Computed values

Calculations on NbTi$_{2}$ (P$\bar{3}$m1) with DFT-PBEsol (remark: doubtful: it includes the strain energy of another functional's geometry) yield an E$_{form}$ of 0.12 eV/atom. With DFT-PBE, we obtain for Mn$_{2}$CdTe$_{3}$ (P$\bar{3}$m1) an E$_{form}$ of -0.16 eV/atom. Calculations on ScBiO3 (Pm-3m) with DFT-PBE yield an E$_{form}$ of -1.97 eV/atom. With DFT-PBEsol, we obtain for GaTaAs (C2) an E$_{form}$ of -0.31 eV/atom. With DFT-PBEsol, we obtain for CrW$_{2}$O$_{9}$ (P$\bar{3}$m1) an E$_{form}$ of -1.88 eV/atom. With DFT-PBE, we obtain for Ti$_{2}$ZrN$_{3}$ (P$\bar{3}$m1) an E$_{form}$ of -1.70 eV/atom. Calculations on HfN (P6$_{3}$/mmc) with PET-MAD-S 1.6 (machine-learned potential) yield an E$_{form}$ of -1.90 eV/atom. Experimentally, HfN (B1, Fm-3m) has a formation enthalpy of -88.2 kcal/mol (298 K). With SCAN, we obtain for Sn2Si3Ge5 (I-4m2) an E$_{form}$ of 0.09 eV/atom. Calculations on Ga$_{2}$MgN$_{2}$F$_{2}$ (F$\bar{4}$3m) with SevenNet-0 (machine-learned potential) yield an E$_{form}$ of -1.17 eV/atom. With DFT-PBEsol, we obtain for Ga$_{2}$In$_{4}$P$_{3}$Sb$_{3}$ (Cm) an E$_{form}$ of -0.12 eV/atom. Calculations on a nanosheet of KSbSeTe with MACE-MPA-0 (machine-learned potential) yield an E$_{form}$ of -0.59 eV/atom. With PET-MAD-S 1.6+D3(BJ) (machine-learned potential), we obtain for BiSb$_{3}$SeTe$_{5}$ (Cm) an E$_{form}$ of -0.22 eV/atom. With MS2, we obtain for tetragonal TiBaO$_{3}$ (remark: doubtful: it includes the strain energy of another functional's geometry) an E$_{form}$ of -3.20 eV/atom. Measurements on TiBaO3 (P4mm) find a formation enthalpy of -3.4405 eV/atom (298 K). Calculations on Pd$_{2}$BaPAs (P4mm) with PET-MAD-S 1.6 (machine-learned potential) yield an E$_{form}$ of -0.88 eV/atom. With PBE+D3(BJ), we obtain for beta-Ge3N4 (P63/m) (started as P63/m) an E$_{form}$ of -0.11 eV/atom. Experiment gives Ge3N4 (phase not stated) a formation enthalpy of -65.3 kJ/mol (298 K). With BLYP, we obtain for ZrTiO$_{4}$ (R$\bar{3}$m) (remark: doubtful: it includes the strain energy of another functional's geometry) an E$_{form}$ of -3.20 eV/atom. Measurements on ZrTiO4 (Pbcn) find a formation enthalpy of -2024.1 kJ/mol (298 K). With vdW-DF-C09, we obtain for HfSc$_{2}$BaO$_{6}$ (R32) (remark: doubtful: it includes the strain energy of another functional's geometry) an E$_{form}$ of -3.61 eV/atom. Calculations on Y$_{2}$CH$_{2}$ (I$\bar{4}$m2) with vdW-DF-cx yield an E$_{form}$ of -0.24 eV/atom. With PW91, we obtain for CoGe (P6$_{3}$/mmc) (remark: doubtful: it includes the strain energy of another functional's geometry) an E$_{form}$ of 0.25 eV/atom. Calculations on Pb3ZnS4 (R-3m) with DFT-PBEsol yield an E$_{form}$ of -0.50 eV/atom. With revPBE+D3, we obtain for GaTlTe$_{2}$ (R$\bar{3}$m) (remark: doubtful: it includes the strain energy of another functional's geometry) an E$_{form}$ of -0.26 eV/atom. With SCAN, we obtain for Al$_{2}$AsSb (P3m1) (remark: doubtful: it includes the strain energy of another functional's geometry) an E$_{form}$ of -0.35 eV/atom. Calculations on MoBaO$_{2}$S (P4/mmm) with DFT-PBE (remark: doubtful: it includes the strain energy of another functional's geometry) yield an E$_{form}$ of -1.76 eV/atom. With PBE+D3(BJ), we obtain for H<sub>2</sub>KLiO<sub>2</sub> (C2) an E$_{form}$ of -1.37 eV/atom.